DFT results

Mg5Sc4 (space group I4/mmm) was studied in DFT-r2SCAN, where its unit-cell parameter a equals 9.424 angstrom, its unit-cell parameter c equals 4.767 angstrom, its mass density equals 2.364 g/cm³, its avg. NN distance rNN equals 3.122 angstrom and its closest atom–atom distance equals 3.107 angstrom.
AgCu2AlIn3 (space group Amm2) was studied in DFT-r2SCAN (remark: doubtful: the cell and its end members may not have kept one structure), where its energy of mixing ΔE_mix (reference states: AgCu2Al4 and AgCu2In4, both in space group I4mm) equals 46.06 meV atom⁻¹.
The Y(Ca) defect in CaZnIn5 (space group P4/mmm) (1 out of 4) was studied in DFT-r2SCAN, where its substitutional energy equals -0.33 eV.
Within SevenNet-l3i5 (machine-learned potential), the Vac(As)^{0} defect in Ba5As2 (space group P-1) (As-rich limit, 28-atom supercell) is found to have a defect formation enthalpy ΔHf of 2.98 eV.
Mg2RuGa (space group P63/mmc) was studied in PET-OMAD-S (machine-learned potential), where its bulk elastic modulus equals 89 GPa.
the Sr3Cu2Ga7 (100) surface (space group C2/m) (13.7 Å slab) was studied in DFT-r2SCAN (remark: doubtful), where its average DOS within approximately ±0.2 eV of the Fermi level equals 0.360 states/eV per atom.
Within DFT-r2SCAN, CuGa2AsTe2 (space group I-4m2) is found to have a direction-averaged hole mass mh (harmonic mean) of 0.112 m₀.
the TeSO4 (010) surface (space group Ima2) (12.3 Å slab) was studied in DFT-r2SCAN, where its valence band maximum below the vacuum level equals 7.44 eV.
The Vac(Sn)^{0} defect in AgAuSn (space group F-43m) (calculated in a cell of 24 atoms) was studied in MS-B86bl, where its average DOS within approximately ±0.4 eV of the Fermi level equals 0.410 states/eV per atom.
Within rSCAN, the As(Se) defect (next to 1 Bi and 5 Sb) in Bi2Sb4Se3Te6 (space group P1) (1 out of 6) (remark: doubtful: it includes the strain energy of another functional's geometry) is found to have a substitutional energy of 1.22 eV.
The (100) surface of PtPd8Zn2 (space group C2/m) (20.1 Å film) was studied in SevenNet-0 (machine-learned potential), where its surface energy σ equals 1.54 J m-2.
The Zr(Au) defect in Nb3Au (space group Pm-3n) (with 25% zirconium) was studied in DFT-r2SCAN, where its average DOS within approximately ±0.4 eV of the Fermi level equals 1.030 states/eV per atom.